Relaxed structures from a DFT study of the aqueous equilibrium [ReO3(OH)(H2O)] + C3H4O4 ⇌ [ReO3(C3H3O4)(H2O)2]; ligand, in any protonation state: malonate

They can include metastable forms and fragments. Learned potentials proposed many of the starting structures.

A dissolved species (3 C, 7 H, 9 O and 1 Re atoms, singlet), relaxed in B3LYP-D4 in a continuum of water:
20
pbc="F F F"
Re 1.438 0.596 1.782
O -3.347 -1.358 -1.082
C -2.113 -0.975 -0.788
O -1.27 -1.749 -0.361
C -1.894 0.497 -1.056
C -0.471 0.903 -0.743
O 0.34 1.156 -1.64
O -0.189 0.917 0.521
H -2.599 1.064 -0.428
H -2.136 0.699 -2.109
O 1.494 2.253 2.217
O 2.997 0.004 2.19
O 0.409 -0.109 2.96
O 2.449 1.122 -0.144
O 1.221 -1.358 0.67
H -3.453 -2.314 -0.908
H 3.132 0.488 -0.423
H 1.782 1.196 -0.892
H 0.33 -1.514 0.261
H 1.88 -1.518 -0.026

A dissolved species (3 C, 5 H, 8 O and 1 Re atoms, singlet), relaxed in B3LYP-D4 in a continuum of water:
17
pbc="F F F"
Re 0.98 1.342 1.885
O -1.445 -2.031 -2.419
C -0.767 -1.287 -1.564
O 0.418 -1.023 -1.694
C -1.628 -0.804 -0.413
C -0.784 0.023 0.501
O 0.007 -0.523 1.34
O -0.708 1.282 0.414
H -2.03 -1.679 0.119
H -2.465 -0.214 -0.813
O -0.132 1.658 3.144
O 1.515 2.89 1.381
O 2.294 0.566 2.658
O 1.949 0.672 -0.079
H -0.864 -2.324 -3.149
H 1.488 0.023 -0.666
H 2.172 1.43 -0.646

A dissolved species (3 C, 5 H, 8 O and 1 Re atoms, singlet), relaxed in B3LYP-D4 in a continuum of water:
17
pbc="F F F"
Re 1.95 -2.401 0.263
O 0.952 -0.028 -0.053
C -0.158 0.375 0.286
O -1.098 -0.411 0.762
C -0.532 1.836 0.236
C -1.987 2.081 -0.1
O -2.788 2.602 0.649
O -2.294 1.67 -1.331
H -0.323 2.259 1.231
H 0.111 2.336 -0.501
O 2.457 -1.752 -1.416
O 2.734 -3.913 0.254
O 0.271 -2.739 0.488
O 2.571 -1.549 1.609
H -0.776 -1.35 0.769
H -3.241 1.833 -1.511
H 2.151 -0.85 -1.633

A dissolved species (3 C, 7 H, 9 O and 1 Re atoms, singlet), relaxed in B3LYP-D4 in a continuum of water:
20
pbc="F F F"
Re 1.829 0.733 1.555
O -2.923 -1.279 -1.523
C -2.958 0.04 -1.62
O -3.864 0.598 -2.214
C -1.834 0.841 -0.982
C -0.784 0.101 -0.181
O -0.779 -1.146 -0.109
O 0.078 0.856 0.393
H -2.285 1.616 -0.342
H -1.318 1.39 -1.788
O 2.315 2.262 0.952
O 3.284 0.044 2.147
O 0.941 1.095 2.972
O 2.53 -0.042 -0.472
O 1.12 -1.368 1.622
H -2.119 -1.544 -0.989
H 2.463 -1.002 -0.62
H 2.101 0.374 -1.24
H 0.389 -1.535 0.956
H 1.815 -2.034 1.479

A dissolved species with 12 outer waters (3 C, 31 H, 21 O and 1 Re atoms, singlet), relaxed in B3LYP-D4 in a continuum of water:
56
pbc="F F F"
Re 1.796 2.068 0.452
O -2.269 -0.178 -2.802
C -1.024 -0.171 -2.415
O -0.602 -0.814 -1.45
C -0.11 0.673 -3.278
C 1.139 1.05 -2.508
O 2.26 0.643 -2.848
O 0.928 1.787 -1.468
H -0.643 1.577 -3.603
H 0.152 0.086 -4.17
O 2.442 3.575 -0.05
O 2.666 1.685 1.883
O 0.234 2.488 1.043
O 3.504 1.123 -0.587
O 1.173 0.001 0.417
H -2.9 -0.686 -2.176
H 3.849 0.302 -0.13
H 3.251 0.876 -1.517
H 0.579 -0.358 -0.283
H 1.562 -0.737 0.98
O -5.321 0.905 -0.307
H -4.641 1.387 0.228
H -6.033 0.694 0.317
O -2.088 -1.696 0.713
H -2.95 -1.668 0.246
H -1.462 -1.517 -0.021
O -1.482 -3.376 2.789
H -1.713 -2.869 1.973
H -0.995 -4.153 2.477
O -1.514 0.522 2.264
H -1.719 -0.256 1.689
H -0.8 1.004 1.806
O -1.849 2.954 -1.286
H -0.953 2.586 -1.202
H -2.308 2.701 -0.457
O -4.021 -1.247 -1.219
H -4.574 -0.478 -0.899
H -4.634 -1.875 -1.631
O 2.102 -1.846 1.998
H 1.889 -2.737 1.677
H 1.446 -1.666 2.732
O 0.142 -1.348 3.763
H -0.417 -2.127 3.526
H -0.35 -0.596 3.37
O -3.319 2.207 1.019
H -3.559 2.948 1.596
H -2.738 1.62 1.564
O 2.587 -1.339 -4.804
H 2.455 -0.65 -4.118
H 2.336 -2.166 -4.367
O 4.456 -0.944 0.798
H 4.889 -1.679 0.337
H 3.708 -1.337 1.3
O 5.496 1.137 2.396
H 4.631 1.584 2.381
H 5.318 0.334 1.866

A dissolved species with 12 outer waters (3 C, 31 H, 21 O and 1 Re atoms, singlet), relaxed in B3LYP-D4 in a continuum of water:
56
pbc="F F F"
Re 0.13 3.317 0.706
O -2.456 -0.116 -3.598
C -1.846 0.643 -2.73
O -1.154 0.201 -1.81
C -2.077 2.124 -2.954
C -1.019 2.947 -2.249
O -0.097 3.472 -2.884
O -1.14 2.994 -0.96
H -3.075 2.359 -2.548
H -2.082 2.333 -4.03
O 0.006 5.02 0.528
O 1.509 3.084 1.702
O -1.182 2.903 1.729
O 1.645 3.407 -0.945
O 0.366 1.18 0.197
H -2.271 -1.119 -3.466
H 2.18 2.582 -1.032
H 1.17 3.538 -1.812
H -0.24 0.873 -0.529
H 1.308 0.983 -0.119
O 1.532 -4.362 2.108
H 1.725 -5.079 1.486
H 0.667 -3.991 1.811
O 0.301 -0.652 2.301
H -0.198 -1.443 1.986
H 0.238 0.001 1.572
O -0.735 -2.996 1.291
H -0.64 -2.803 0.32
H -1.643 -3.309 1.417
O -1.249 0.638 4.148
H -1.297 0.109 4.958
H -0.647 0.135 3.544
O 2.669 -1.897 1.535
H 2.456 -2.829 1.776
H 1.877 -1.393 1.844
O 2.423 -1.815 -1.182
H 2.564 -1.909 -0.202
H 3.081 -2.39 -1.6
O 2.785 0.899 -0.718
H 3.409 0.78 0.044
H 2.734 0.006 -1.128
O -3.592 0.691 2.713
H -3.897 -0.228 2.68
H -2.759 0.662 3.247
O -0.278 -2.352 -1.299
H -0.609 -1.434 -1.424
H 0.704 -2.26 -1.344
O -2.027 -2.655 -3.375
H -1.669 -3.003 -4.206
H -1.304 -2.753 -2.709
O 4.351 0.295 1.435
H 5.275 0.099 1.217
H 3.925 -0.583 1.566
O -3.598 1.666 0.097
H -3.504 1.353 1.024
H -2.745 2.079 -0.126
